{"formula": "MgZnTe₂", "sg": "P4̄m2, No. 115", "case": "-1.5% biaxial strain in the (001) plane", "xc": "r2SCAN+D4", "strain-induced change in total energy [meV/atom]": 2.345, "average of the two in-plane principal stresses (tension taken as positive) [GPa]": -0.829}
{"formula": "Mg₂ZrTaN₄", "sg": "P2/m, No. 10", "xc": "SevenNet-0 (machine-learned potential)", "remark": "without LO-TO splitting", "highest Γ-point phonon frequency [1/cm]": 533}
{"formula": "In₃IrAu₂", "sg": "P4/mmm, No. 123", "case": "on the lattice of Mg3IrAu2", "xc": "r²SCAN", "lowest zone-center optical phonon frequency (negative if imaginary) [1/cm]": 59.12}
{"formula": "Ca₄Pd₄ZnAg", "sg": "C2/m, No. 12", "xc": "PET-OMat-S (machine-learned potential)", "lowest zone-center optical phonon frequency (negative if imaginary) [1/cm]": 57.01}
{"formula": "cadmium metastannate", "sg": "P2₁/m, No. 11", "case": "-0.75% uniaxial strain along [010]", "xc": "PBEsol", "average volume per atom [Å³/atom]": 15.0}
{"formula": "IrPt2Ag", "sg": "Pmmm", "xc": "r²SCAN", "D(E) averaged from about 0.2 eV below to about 0.2 eV above E_F [states/eV per atom]": 1.120, "mean Fermi speed [10⁵ m/s]": 2.883, "Hill shear modulus [GPa]": 79.62, "Hill Young's modulus E_H [GPa]": 214.4, "isotropic Poisson ratio (VRH)": 0.347, "isotropic aggregate V_P [km/s]": 4.276}
{"formula": "Mg₂HgZn₂Se₅", "sg": "R3m, No. 160", "xc": "r²SCAN", "remark": "doubtful", "c-axis component of the lattice thermal conductivity tensor at 300 K [W m⁻¹ K⁻¹]": 0.646}
{"formula": "Cd₂Hg₂ZnS₅", "sg": "R3m, No. 160", "xc": "Stillinger-Weber (force field)", "remark": "without LO-TO splitting", "highest Γ-point phonon frequency [1/cm]": 440}